NaCuSe2 [Pnnm] by r2SCAN+rVV10 => formation energy from the elements -0.6 eV per atom
Zr4ON3 [Cmmm] by r²SCAN => formation energy from the elements -2.1 eV per atom
Zr₂PtSi₂ [Immm] by r²SCAN => formation energy from the elements -1.1 eV per atom
Sc₂CO [R3̄m] by r2SCAN+rVV10 => formation energy from the elements -2.2 eV per atom
BaAg₂Zn₃ [P6/mmm] by r²SCAN => formation energy from the elements -0.2 eV per atom
face-centered cubic Zr by r²SCAN => formation energy from the elements 0.1 eV per atom
Gd6TeO12 [R-3] by r²SCAN => formation energy from the elements -3.3 eV per atom
LiMnTiO₄ [P4₃22] by r2SCAN+U => formation energy from the elements -2.6 eV per atom